Ag2Al2Se3S (space group C2) by PET-OMAD-S (machine-learned potential) -> shear modulus (Hill average) 15.66 GPa, Young's modulus (Hill average) 41.57 GPa, highest zone-centre vibration of the computed cell 408.3 cm⁻¹, energy of mixing from AgAlSe2 and AgAlS2 in the I-42d structure 1.963 meV/atom, Poisson's ratio (Hill average) 0.327, longitudinal speed of sound in a polycrystal 3.549 km/s
BaCuSi2P3 (space group P21/m) by MACE-MPA-0 (machine-learned potential) -> shear modulus (Hill average) 19.00 GPa, Young's modulus (Hill average) 48.96 GPa, Poisson's ratio (Hill average) 0.289, longitudinal speed of sound in a polycrystal 4.111 km/s, transverse speed of sound in a polycrystal 2.241 km/s, elastic Debye temperature 265.8 K
Na2InSbI5Br (space group P1) by MACE-MPA-0 (machine-learned potential) -> shear modulus (Hill average) 4.29 GPa, Young's modulus (Hill average) 11.49 GPa, highest zone-centre vibration of the computed cell 142.4 cm⁻¹, energy of mixing from Na2InSbI6 and Na2InSbBr6 in the R3 structure 3.098 meV/atom, Poisson's ratio (Hill average) 0.340, longitudinal speed of sound in a polycrystal 2.111 km/s
Y2NiZnC (space group P4/mmm) by MACE-MPA-0 (machine-learned potential) -> shear modulus (Hill average) 40.13 GPa, Young's modulus (Hill average) 103.7 GPa, elastic constant C11 136.1 GPa, elastic constant C12 34.13 GPa, elastic constant C13 48.63 GPa, elastic constant C33 244.1 GPa